| crystal | space group | case | theory | remark | result | observed |
|---|---|---|---|---|---|---|
| ordered MgS0.8Te0.2 | No. 119 | +1% biaxial strain in the (001) plane | r²SCAN | - | ε(0) 6.7 | - |
| CsNa2SbSe4 | No. 121 | - | PBEsol | - | average high-frequency dielectric constant 4.720; mean long-wavelength refractive index 2.173 | - |
| ordered In0.25Ga0.75Sb0.25As0.75 | No. 38 | at 2 GPa | r²SCAN | without LO-TO splitting | maximum zone-center phonon frequency (no LO-TO splitting) 261 cm⁻¹ | - |
| AlTe | No. 160 | at 8 GPa | PET-MAD-S 1.6+D3(BJ) (machine-learned potential) | - | volume 26.0 A^3/atom | - |
| ordered HgSn0.5Si0.5As2 | No. 82 | +2% biaxial strain in the (001) plane | r²SCAN | without LO-TO splitting | maximum zone-center phonon frequency (no LO-TO splitting) 357 cm⁻¹ | - |
| BaLi2AlS4 | No. 23 | - | HSE06 | - | theoretical band gap Eg 0.00 eV | - |
| Ba2GeO4 | Ama2 | - | r²SCAN | doubtful: the result may have an error that comes from the set-up or the analysis | mean distance between the Ba site and its first-shell neighbors 2.661 angstrom | - |
| Ca2Al2Se5 | No. 164 | +1.5% biaxial strain in the (0001) plane | r²SCAN+D3(BJ) | - | volume 26.1 A^3/atom | - |
| AuGaO2 | No. 166 | at 10 GPa | HSE06 | - | a-axis length 2.950 angstrom; unit-cell edge length c 18.20 angstrom; crystal density 10.85 g/cm³; mean nearest-neighbour distance 1.988 angstrom; shortest bond length from O to its first coordination sphere 1.967 angstrom; longest center-to-vertex distance in the O coordination polyhedron 2.050 angstrom | - |
| Pt2AgAu | No. 10 | - | PET-MAD-S 1.6 (machine-learned potential) | - | minimum optical phonon frequency ω_min at the Γ point (imaginary modes negative) 63.66 cm⁻¹ | - |
| LuGaTe3 | No. 36 | on the lattice of ScGaTe3 | r²SCAN+D3(BJ) | - | mean nearest-neighbour distance 2.668 angstrom; average Lu-site bond length (6 nearest neighbors) 2.972 angstrom | - |
| Ag2SnS2Te | No. 44 | - | PET-OMat-S (machine-learned potential) | - | K0 42 GPa | - |
| ordered ZrSe0.75S0.25 | No. 107 | - | RPA@r²SCAN | - | ΔHf -1.43 eV atom⁻¹ | - |
| Li2CdSnS3Se | No. 8 | - | PBEsol+D3 | - | theoretical band gap Eg 1.58 eV | - |
| TaMn3Ge2C2 | P3m1 | - | BEEF-vdW | - | net magnetic moment μ 0.70 μB per atom | - |
| CsTlIn2I4 | No. 10 | +0.5% uniaxial strain along [010] | SCAN0 | - | theoretical band gap Eg 3.45 eV | - |
| ordered Ga0.5Al1.5NBi | No. 35 | - | MACE-MPA-0 (machine-learned potential) | doubtful: it relaxed to a cell whose proportions differ from the given one's by over 8% | ΔHf -0.34 eV atom⁻¹ | - |
| Ca4Nb2O9 | P63/m | - | PBEsol | - | theoretical band gap Eg 4.02 eV | - |
| Cd2SrWO6 | No. 12 | - | Hartree-Fock | - | volume 14.2 A^3/atom | - |
| MgHf2Sn | No. 123 | - | PET-MAD-S 1.6 (machine-learned potential) | - | volume 21.0 A^3/atom | - |
| MgSbTe2Br | No. 12 | on the lattice of MgSbSe2Br | r²SCAN0 | - | theoretical Eg (direct) 2.466 eV | - |
| ordered In0.5Ga0.5P0.5As0.5 | No. 156 | - | PBEsol | without LO-TO splitting | maximum zone-center phonon frequency (no LO-TO splitting) 339 cm⁻¹ | - |
| ScAuO | No. 129 | - | SevenNet-l3i5+D3(BJ) (machine-learned potential) | doubtful: it relaxed to a cell whose proportions differ from the given one's by over 8% | volume 15.3 A^3/atom | - |
| calcium ferrite-type CaAl2O4 | No. 62 | - | HSE06 | - | theoretical Eg (direct) 6.787 eV | - |
| Sr2SnO4 | Cmce | - | rigid-ion Morse (force field) | without LO-TO splitting | maximum zone-center phonon frequency (no LO-TO splitting) 870 cm⁻¹ | - |
| Lu2MoO6 | I-42m | - | PBEsol | - | ε(0) 12.2 | - |
| SrPbCl4 | No. 123 | on the lattice of BaPbCl4 | r²SCAN | without LO-TO splitting | maximum zone-center phonon frequency (no LO-TO splitting) 189 cm⁻¹ | - |
| BaFeO3 | No. 221 | -2.25% biaxial strain in the (001) plane, other dimensions held | PBEsol+SOC | - | DOS near EF (about ±0.2 eV) 0.230 states/eV per atom; maximum spin magnetic moment on a single atom 2.732 Bohr magnetons; largest orbital moment magnitude on any atom 0.024 Bohr magnetons | - |
| BeHgS2 | No. 160 | - | HSE06 | - | ΔHf -0.53 eV atom⁻¹ | - |
| CuAu-ordered Ga0.5Al0.5As | No. 115 | - | PBEsol | - | minimum optical phonon frequency ω_min at the Γ point (imaginary modes negative) 83.45 cm⁻¹; average κL at 300 K 37.09 W m-1 K-1; 300 K lattice thermal conductivity (LTC) transverse to the c axis 38.10 W m-1 K-1; c-axis κ_lat at 300 K 35.08 W m-1 K-1; isotropic average of the lattice thermal conductivity tensor at 300 K in the absence of isotopic disorder 37.59 W m-1 K-1 | Ga0.5Al0.5As (alloy, F-43m): thermal conductivity = 11 W/(m K) (alloy) |
| Hf2TiIr9 | No. 164 | - | PET-OMAD-S (machine-learned potential) | - | G_VRH 157.7 GPa; Hill-averaged Young's modulus 398.3 GPa; highest phonon frequency at q = 0 for the cell used in the calculation 235.3 cm⁻¹; ΔH_mix relative to TiIr3 (Pm-3m) and HfIr3 (Pm-3m) 7.914 meV atom⁻¹; νH 0.263; longitudinal acoustic velocity (polycrystalline average) 4.949 km/s | - |
| KSe | No. 194 | - | PET-OMAD-S (machine-learned potential) | - | volume 32.7 A^3/atom | - |